DFT results

crystal; symmetry; system; functional; remark; result
AlN; -; aluminum vacancy (V_{Al}), charge -2, spin 1/2, about Cs symmetry, nucleus: N with 3 Al at 1.87 to 1.88 Å, with the most spin; PBEsol on HSE06 geometries; -; "isotropic hyperfine parameter A_iso of ¹⁴N 19.3 MHz; dipolar hyperfine coupling T of ¹⁴N (A∥ = A_iso + 2T) 27.5 MHz; ¹⁴N nuclear quadrupole coupling constant 3.76 MHz; ∫(ρ↑ − ρ↓) dV over the atom's Voronoi cell 0.609 electrons"
gas-phase oxidative addition IrCp(CO) + CH4 → IrH(CH3)Cp(CO); -; -; ωB97M-V//ωB97X-D3(BJ); "this method missed its lab check on transition metals' reaction enthalpies; strong spin-orbit coupling is left out"; "ΔH_rxn at 298 K -158.9 kJ mol⁻¹; Gibbs free energy change for the reaction at 100 °C and 1 bar -101.2 kJ mol⁻¹; Gibbs free energy change for the reaction at 200 °C and 1 bar -85.7 kJ mol⁻¹; Gibbs free energy change for the reaction at 300 °C and 1 bar -70.5 kJ mol⁻¹; Gibbs free energy change for the reaction at 400 °C and 1 bar -55.4 kJ mol⁻¹"
low-density a-InGaZnO4 model with ρ = 5.24 g·cm⁻³; -; "O atom (bonded to 2 Ga and 1 Zn; 3.18 Å from the defect) at interstitial H (charge -1; as H on metal; nearest metals Zn at 1.6 Å, Zn at 1.8 Å, Zn at 3.3 Å, Ga at 3.4 Å and Ga at 3.7 Å)"; LAK on r²SCAN geometries; "such values missed their lab check; a learned potential made the glass; usually not the lowest form at this charge"; NQCC C_Q for ¹⁷O 4.54 MHz
the reaction H2* + O* → OH* + H* on Mo(110) precovered with 8.0 O per nm²; -; 1.12 nm² cell; rev-vdW-DF2; "this method missed its lab check on clean surfaces' barriers; the layer rearranges into a higher form than its reference, and a lower one may exist"; "E_act vs. separately adsorbed reactants 0.84 eV; activation energy of the reverse reaction from the separately adsorbed products 1.05 eV"
C; Fd-3m; Mo on C's site; G0W0 from r²SCAN + r²SCAN relaxation energies; "less sure for a partly filled d or f shell; a charge may not be stable; an unsure finite-size correction; the host's gap may be too narrow; not converged with the cell's size; not checked against measurements"; (2+/+) defect level above the top of the valence band 0.34 eV
ZnO; -; potassium interstitial migration, path: the lowest for long-range travel within one plane, charge +1; r²SCAN; "a rival form or path lies close; not checked against measurements"; "lowest eigenvalue of the saddle-point elastic dipole tensor relative to the orientation-averaged ground state (positive for lattice expansion) 1.3 eV; intermediate principal value of the saddle-point elastic dipole tensor relative to the orientation-averaged ground state (positive = expansive) 6.6 eV; largest eigenvalue of ΔP_ij = P_ij(saddle) − ⟨P_ij(ground state)⟩ averaged over orientations (positive for lattice expansion) 7.2 eV"
Be–Ag pair (neutral atoms, isolated); -; lowest state found, head-on (180° c.m. scattering), c.m. energies; scalar-relativistic MP2; not checked against measurements; "distance of closest approach r_0 at E = 1 eV 1.593 angstrom; distance of closest approach r_0 at E = 3 eV 1.466 angstrom; distance of closest approach r_0 at E = 10 eV 1.248 angstrom; distance of closest approach r_0 at E = 30 eV 1.019 angstrom; distance of closest approach r_0 at E = 100 eV 0.777 angstrom; distance of closest approach r_0 at E = 300 eV 0.557 angstrom"
amorphous InZnO_x (In/Zn = 1/2); -; "O atom (bonded to 2 In and 2 Zn; 3.81 Å from the defect) at an O vacancy (charge 0; the missing O was bonded to 2 In and 2 Zn; nearest metals In at 1.5 Å, Zn at 1.9 Å, In at 2.6 Å, Zn at 3.0 Å and Zn at 3.0 Å)"; HSE06 on r²SCAN geometries; "such values missed their lab check; a learned potential made the glass; the sign means little, as η is near 1"; NQCC C_Q for ¹⁷O 0.92 MHz
alpha-quartz SiO2; P3221; vacancy of O, net spin 1 μB at charge +1 and 0 μB at charge 0, in a metastable form at charge +1; DD-r²SCAN; "one charge is never the lowest (negative U); from an extrapolated curve; such barriers missed their lab check, and real ones can be far lower"; classical hole-capture energy barrier from the crossing of the configuration-coordinate curves, initial charge 0 0.34 eV
CoS⁺ formation from gas-phase CoS2 (e⁻ + CoS2 → CoS⁺ + S + 2e⁻); -; -; CCSD(T)//ωB97X-D3(BJ); "not checked against measurements; a ground state's spin is unsure"; thermodynamic energy threshold E_thr at 0 K 10.84 eV
clean Si(001)-(2×1) with one top-layer P neighbour that is not bonded to the reaction site, at the nearest like site; -; reaction BH3(g) → BH2* + H* (dissociative adsorption) at the two atoms of one dimer (bare Si and bare Si), surface supercell of 2.36 nm²; RPBE//r²SCAN+rVV10; not checked against measurements; "adsorption energy of the reactant before it reacts (negative values mean binding) -1.68 eV; ΔE_rxn from the separated reactants to the product -1.68 eV"
PBr2⁺ formation from gas-phase PBr3 (e⁻ + PBr3 → PBr2⁺ + Br + 2e⁻); -; -; PBE0-D3(BJ)//ωB97X-D3(BJ); not checked against measurements; thermodynamic energy threshold E_thr at 0 K 11.06 eV
splitting of surface-bound SiN into adsorbed nitrogen and silicon atoms on Rh(211); -; -; harmonic transition-state theory on r²SCAN+rVV10//rev-vdW-DF2; "the same calculation in rev-vdW-DF2 missed its lab check on barriers; the slab's lower magnetic state isn't used"; "200 °C forward rate constant, log10(k/s⁻¹) 3.7; 300 °C forward rate constant, log10(k/s⁻¹) 5.4; 400 °C forward rate constant, log10(k/s⁻¹) 6.5; log10 of the reverse rate coefficient in s⁻¹ per surface site at 300 °C, for unit coverages of the reacting species -0.4"
wurtzite GaN alloyed with Y at 8.33% of the cation sites; -; (0001) epitaxial film, biaxial strain of +3%, alloy modelled by one Ga44Y4N48 SQS, spatially uniform P reversal passing through hexagonal BN-like layers; r²SCAN; not checked against measurements; "ferroelectric switching energy barrier 376.9 meV per formula unit; energy of the polarization-reversed state with respect to the starting state, for a fixed dopant arrangement 0.4 meV per formula unit"
Gd-doped polar orthorhombic ZrO2 (Pca2₁) with Gd on 6.25% of cation sites and charge-compensating vacancies on 1.56% of O sites; -; coherently strained (001) film, +1% biaxial, disorder represented by one Zr30Gd2O63 quasirandom cell, single ferroelectric domain, 1-axis long, 3-axis parallel to the fluorite-referenced polarization; r²SCAN; not checked against measurements; "piezoelectric tensor component e33 -1.39 C/m2; piezoelectric tensor component e31 -1.86 C/m2; piezoelectric tensor component e32 -1.71 C/m2; piezoelectric tensor component e15 -0.25 C/m2; piezoelectric tensor component e24 0.75 C/m2"
bare α-Al2O3(0001); -; ordered monolayer of the thiol C8H18S (R-SH → RS* + H*, R = octyl, H* on a surface anion), 2.56 molecules per nm², 1 per cell; optB88-vdW on rev-vdW-DF2 geometries; "this kind of calculation missed its lab check; such changes were mostly too negative"; work function shift ΔΦ on coating (vacuum-level step, excluding band bending) 1.09 eV
amorphous InZnO_x (In/Zn = 1/3); -; "In atom (bonded to 5 O; 2.85 Å from the defect) at interstitial H (charge +1; as a hydroxyl; nearest metals Zn at 2.3 Å, In at 2.7 Å, Zn at 2.7 Å, Zn at 2.8 Å and In at 2.8 Å)"; LAK on r²SCAN geometries; "such values missed their lab check, which had only other elements; a learned potential made the glass"; ¹¹⁵In NMR quadrupolar coupling parameter C_Q -184 MHz
gaseous Si(NHMe); -; name: (methylamido)silicon; ωB97M-V without VV10//ωB97X-D3(BJ); not checked against measurements; mean static electronic polarisability 9.22 Å³
LaPdGa6; P4/mmm; r2SCAN structure; r²SCAN + SOC + Boltzmann transport with a constant mean free path; "the same calculation in r2SCAN missed its lab check; so anisotropic that a polycrystal's value can lie far from the mean"; "low-field Hall coefficient R_0 for H ∥ a at T = 295 K 8.45 ×10⁻¹⁰ m³/C; ordinary part of the weak-field Hall coefficient at 295 K for H//c (R_H < 0 if electron-like) 3.46 ×10⁻¹⁰ m³/C; ordinary Hall effect (OHE) coefficient averaged over orientations at 295 K (weak field, negative for electrons) 6.79 ×10⁻¹⁰ m³/C"
Hf2Si; I4/mcm; Si-rich by 0.2 at.%; PBEsol + transition-state theory with r²SCAN vibrations; "the same calculation in r2SCAN missed its lab check on diffusion in compounds; a lower path may exist"; "activation energy for net-transport (non-tracer) diffusion of whole formula units in the basal plane at 300 °C 4.97 eV; log10[D_f.u. (cm² s⁻¹)] for net mass transport, not tracer diffusion, at 100 °C, ⊥ c -68.3; log10[D_f.u. (cm² s⁻¹)] for net mass transport, not tracer diffusion, at 300 °C, ⊥ c -44.9; log10[D_f.u. (cm² s⁻¹)] for net mass transport, not tracer diffusion, at 400 °C, ⊥ c -38.4"
aqueous conversion of [W(OH)5(H2O)]⁻ (octahedral, triplet) to [W(OH)5]⁻ (trigonal bipyramidal, triplet); -; balanced with H2O(l); ωB97M-V/SMD//B3LYP-D4 with 12 explicit outer waters and a learned potential's vibrations; "not checked against measurements; unsure by about 10 kJ/mol"; standard Gibbs energy change at 25 °C 7.0 kJ mol⁻¹
gaseous Au(CO)⁺; -; singlet, cation of: carbonylgold; ωB97X-D3(BJ); -; "harmonic frequency ω_1 (of 4 modes, lowest first) 305 cm⁻¹; harmonic frequency ω_2 (of 4 modes, lowest first) 307 cm⁻¹; harmonic frequency ω_3 (of 4 modes, lowest first) 368 cm⁻¹; harmonic frequency ω_4 (of 4 modes, lowest first) 2353 cm⁻¹"
H_i near the a-Al2O3/a-In3GaZn2O8 interface; -; depth of 0.2 Å in amorphous Al2O3 from interface 2, 1 O neighbor(s) in charge state +1, 1 Ga neighbor(s) in charge state -1, E_F = E_VBM of a-In3GaZn2O8, referenced to molecular H2; HISS; "one site in one model; not checked against measurements"; "defect formation energy E_f for q = +1 -3.62 eV; defect formation energy E_f for q = -1 4.19 eV"
Pb2ZrTiO6; R3m; hydrogen interstitial (H_{i}); HSE06; "a lower state may be missing; a charge may not be stable"; "zero-phonon energy for hole capture at a centre of charge 0 3.26 eV; structural relaxation energy after a defect of charge 0 captures a hole 0.84 eV; average phonon energy ⟨ħω⟩ for hole trapping at a defect of charge 0 79 meV; Huang–Rhys factor (lower bound) for hole capture in the 0 charge state 10.6; ΔE_b (classical, nonradiative hole capture, q = 0) 1.72 eV; peak photon energy emitted if hole capture by the 0 charge state is radiative 2.41 eV"
a single Mo adatom on two layers of pseudomorphic Cu on Ru(0001); -; -; r²SCAN+rVV10; "not checked against measurements; a lower site may have been missed; the adatom is metastable, as it's lower once it enters or rearranges the surface; a lower route may have been missed; functionals disagree on its spin; the added element's arrangement is assumed"; exchange diffusion barrier with a surface atom 0.448 eV
zinc blende Al0.67Sc0.33N with B on 2.08% of the cation sites; -; stress-free, one quasi-random Al31Sc16BN48 cell; LDA; the same calculation in HSE06 missed its lab check; calculated band gap (counting any defect levels) 2.59 eV
an adlayer of atomic O on N-terminated ε-TaN(10-11); -; 1.12 nm² cell; RPBE//rev-vdW-DF2; "not checked against measurements; the surface itself rearranges; at best metastable in rev-vdW-DF2; may be far too high, as forms that rebuild the surface were set aside"; E_f per adsorbate at 21.4 nm⁻² (average, referenced to O2(g)) -1.83 eV
SiGe (F-43m) with Sb on 6.25% of the Si sites (1.5×10²¹ cm⁻³); -; ordered alloy, periodic array of neutral dopants, at the undoped r2SCAN lattice, site symmetry -43m; r²SCAN; not checked against measurements; "mean nearest-neighbour distance of antimony 2.614 angstrom; off-centre displacement of antimony 0.00 angstrom; mean bond distance between the atom to be replaced and its first neighbours in the perfect host crystal 2.402 angstrom"
amorphous In-Ga-Zn oxide (In:Ga:Zn = 4:2:3); -; "O atom (bonded to 3 In and 1 Ga; 2.78 Å from the defect) at an O vacancy holding two H (charge +2; as one H on metal and a hydroxyl; the missing O was bonded to 3 In and 1 Zn; nearest metals In at 2.0 Å, Zn at 2.1 Å, In at 2.3 Å, In at 2.7 Å and Ga at 3.1 Å)"; LAK on r²SCAN geometries; "such values missed their lab check; a learned potential made the glass"; NQCC C_Q for ¹⁷O 2.13 MHz
zinc blende AlN co-doped with 8.33% Mg and 8.33% Hf on the cation sites; -; unstressed, disorder represented by a single Al40Mg4Hf4N48 quasirandom cell; r²SCAN+rVV10; -; "effective coordination number of N 3.9; d_mean(N), bond length 1.915 angstrom"
clean RuAl(110); -; "surface Ru atom (bonded to H, 6 Al and 4 Ru, and to C and Ga of the adsorbate; 0.2 Å above the adsorbate-free surface's top heavy atom) beside intact adsorbed GaEt3, coverage = 1.00/nm2"; r²SCAN ΔSCF on r²SCAN+rVV10 geometries; "its lab check passed, but had no case like this; partly dissociated, with a bond stretched by over 18%; its calibration, in a metal, may not carry over; at best metastable, as a reacted form is lower"; Ru 3d5/2 core-electron binding energy (CEBE) from E_F on a scale anchored to one measured line 278.80 eV
TiO2 anatase; -; single-domain C2/m phase at 0 K, (101) thin film with -2% in-plane biaxial strain, axes as in undistorted anatase, strain held fixed; r²SCAN+rVV10 with PBEsol's Born charges and ε∞; this method missed its lab check; "⟨ε_s⟩ 43.7; static dielectric constant perpendicular to the film 63.2; static relative permittivity along the a axis 63.2; ε_b(0) 41.9; c-axis static dielectric constant 26.1"